Simulation summary

crystal, symmetry, method, theoretical energy gap [eV]
UW3O11, No. 51, HSE06, 0.0